Crystal; Space group; System; Theory; Remark; Work function Φ [eV]
Au6Ag2Ge; Cmmm; (110) surface, 13.8 Å film; DFT (LDA); -; 5.2
V2Te3; -; Bi-for-Te substitution (site 1 of 3) in a sheet, 5.56% Bi; DFT (r2SCAN); doubtful; 4.6
Sc2MnGe2(100) surface; P4/mbm, tetragonal; 9.8 Å film; r²SCAN+rVV10; not the ground state; 3.4
La2Rh2Pd(101) surface; P4/mbm, tetragonal; 12.0 Å film; rev-vdW-DF2; -; 3.0
YbRu2Si2; -; thin (100)-oriented layer, about 8 Å thick; DFT (r2SCAN); -; 4.4
InGaAlSb3(010) surface; Amm2, orthorhombic; 8.7 Å film; hybrid DFT (HSE06); -; 4.5
NbMo4(110) surface; I4/m, tetragonal; 15.0 Å film; DFT (r2SCAN); -; 3.8
HfPtPdCu; I-4m2; (100) surface, 9.9 Å film; DFT (LDA); -; 4.8
BaRh2In5(010) surface; Immm, orthorhombic; 7.8 Å film; DFT (PBEsol); -; 3.7
OsTlOCl4; -; P-for-O substitution in a sheet, 1 in 4; MVS; -; 6.8
ScInAl; -; thin (11-20)-oriented layer, about 14 Å thick, with Ga for the outermost Al; hybrid DFT (HSE06); -; 4.2
FeRh5Ga4(110) surface; P4/mmm, tetragonal; 6.3 Å film; hybrid DFT (HSE06); -; 4.7
CaPtGa2; -; thin (010)-oriented layer, about 10 Å thick, with Eu for the outermost Ca; hybrid DFT (HSE06); -; 2.7
CaCo2BP(100) surface; I4mm, tetragonal; 7.2 Å film; v2-sregTM; -; 4.2
CaScSe2(100) surface; P4/nmm, tetragonal; 9.9 Å film; vdW-DF-cx; -; 2.3
BiSb3Te6; Imm2; (100) surface, 8.7 Å film; hybrid DFT (HSE06); -; 4.4